Formula, Space group, Case, Method, Remark, Result
ScCu3(100), I4/mmm, 3.9 Å film, PBE, -, density of states within about 0.2 eV of the Fermi level 0.773 states/eV per atom
InBP2, R3m, -, vdW-DF-cx, -, density of states within about 0.2 eV of the Fermi level 0.073 states/eV per atom
ZrLi(100), P4/nmm, 9.0 Å film, PBEsol, -, density of states within about 0.2 eV of the Fermi level 0.880 states/eV per atom
W2Ag(001), Fmmm, 13.9 Å film, PBEsol, -, density of states within about 0.2 eV of the Fermi level 0.816 states/eV per atom
TaRe, Cmmm, -, PBEsol, -, density of states within about 0.2 eV of the Fermi level 0.514 states/eV per atom; mean Fermi velocity 7.047 10⁵ m/s
AlTaCSi, R3m, -, r2SCAN, -, density of states within about 0.2 eV of the Fermi level 0.245 states/eV per atom; mean Fermi velocity 6.760 10⁵ m/s
δ-HfN(001), -, 13.6 Å film, PBEsol, -, density of states within about 0.2 eV of the Fermi level 0.274 states/eV per atom
TaMo, -, "thin film exposing the (010) face, about 14 Å thick ({110} on the underlying cubic axes), with W for the outermost Ta", r2SCAN, -, density of states within about 0.2 eV of the Fermi level 0.614 states/eV per atom
MgGeO3, -, "thin film exposing the (100) face, about 11 Å thick (on the ordered crystal's own axes), with Se for the outermost O", PBE, doubtful, density of states within about 0.2 eV of the Fermi level 0.113 states/eV per atom
RuNiAl2, P4/mmm, -, WC, -, density of states within about 0.2 eV of the Fermi level 0.350 states/eV per atom; mean Fermi velocity 5.335 10⁵ m/s
hcp Hf, P63/mmc, "(10-10) surface, 8.2 Å film", PBE, -, density of states within about 0.2 eV of the Fermi level 1.270 states/eV per atom
Nb4PBr, P4mm, -, PBE, -, density of states within about 0.2 eV of the Fermi level 0.652 states/eV per atom
ZnSnN2, P-6m2, "(11-20) surface, 7.3 Å film", PBEsol, -, density of states within about 0.2 eV of the Fermi level 0.253 states/eV per atom
eta-TiNi3(0001), P6_3/mmc, 18.7 Å film, PBE, doubtful, density of states within about 0.2 eV of the Fermi level 0.292 states/eV per atom
TiAl(10-10), P-3m1, 5.1 Å film, r2SCAN, -, density of states within about 0.2 eV of the Fermi level 1.185 states/eV per atom
C54 TiSi2(001), Fddd, 10.6 Å film, PBEsol, -, density of states within about 0.2 eV of the Fermi level 0.583 states/eV per atom